First-principles data

We ran PBEsol + a Boltzmann size-effect model on L12 Al3Zr in Pm-3m (averaged over orientations, single crystal with fully diffuse surfaces) (remark: not checked against measurements; its bulk resistivity comes from a calculation that missed its lab check) and found that its thin-film resistivity at 295 K and 5 nm thickness is 17.9 uOhm cm, its thin-film resistivity at 295 K and 10 nm thickness is 13.6 uOhm cm, its thin-film resistivity at 295 K and 20 nm thickness is 11.3 uOhm cm and its thin-film resistivity at 295 K and 50 nm thickness is 9.92 uOhm cm.

We ran LAK ΔSCF on r2SCAN geometries on a Ti atom (bonded to 5 O at 1.87 to 2.16 Å and 1 N at 2.04 Å; 3.2 Å from the defect's centre; 2.0 Å into the amorphous HfO2 from the electrode's outer plane) at Al on N's site (0.7 Å outside the electrode's outer plane) in a stack of amorphous HfO2 between TiN(001) electrodes with 5.2 more O per nm² (remark: atoms' shifts narrowly missed their lab check; one small model of the interface; the stack has a lower, rebuilt form; includes a wider rearrangement of the stack; atoms move off their sites; a final state screened by an electron from the metal, up to 1 eV under the poorly screened one) and found that its Ti 2p3/2 core-electron binding energy (CEBE) from the Fermi level, with one-line calibration to experiment is 456.11 eV and its Ti 2p binding energy shift with respect to the average peak position within the electrode without the defect is 1.18 eV.

When Sb_i in amorphous Al2O3 (for q = +1, averaged over cells with only the lowest-energy site of each counted) is calculated with DFT-r2SCAN (remark: a learned potential made the glass), the Bader charge of Sb is 0.66 e and the total spin moment of the cell is 0 Bohr magnetons.

When a free-standing (100) slab of tetragonal (P42/nmc) HfO2 with 8 cation layers (3 O replaced with 3 NH per face per 37 Å² surface unit cell, indices based on a 3.6 × 3.6 × 5.2 Å unit cell) is calculated with one-shot HSE06 on r2SCAN+rVV10 orbitals and geometries (remark: not checked against measurements), the ΔE_bulk of the parent phase relative to the m-phase (P21/c) is 155.5 meV per cation.

We ran r2SCAN-D4//ωB97X-D3(BJ) on the gas-phase dissociative ionization e⁻ + GeMe2(NH2) → GeMe(NH2) + CH3⁺ + 2 e⁻ (remark: not checked against measurements) and found that its thermodynamic threshold energy at 0 K is 11.62 eV.

When the reaction BH3(g) → BH2* + H* (dissociative adsorption) at two neighbouring atoms of a step's edge (bare Si and bare Si) on otherwise H-terminated Si(001)-(2×1) with nonrebonded SB steps (4.73 nm² slab cell) is calculated with HSE06-D3(BJ)//r2SCAN+rVV10 (remark: r2SCAN+rVV10 missed its lab check on barriers; a barrierless path may exist; a spin crossing wasn't calculated; the saddle may be that of another motion), the activation barrier relative to the adsorbed state is 0.01 eV, the ETS − E(separated reactants) is -1.14 eV and the activation energy of the reverse reaction is 0.97 eV.

We ran HSE06+rVV10 on r2SCAN+rVV10 geometries on single Mo atom on freestanding 1H-MoS2 monolayer with two adjacent S column vacancies (four S atoms missing) (remark: the same calculation in r2SCAN+rVV10 missed its lab check) and found that its E_ads at the most favorable site, referenced to the isolated atom, positive for binding is 5.04 eV and its energy change from an adatom on the pristine sheet to the most stable site is -3.83 eV.

When O interstitial near the amorphous HfO2/amorphous InGaZn4O7 interface (distance to interface 1 = 1.2 Å, in a-HfO2, CN(O) = 2 at q = +2, CN(Hf) = 2 and CN(Zn) = 1 at q = -2) is calculated with DFT-HSE06 (remark: one site in one model; includes a wider rearrangement of the stack; the defect moves or rebonds away from this site; this method missed its lab check), the effective correlation energy U_eff at charge state -1 is -0.49 eV.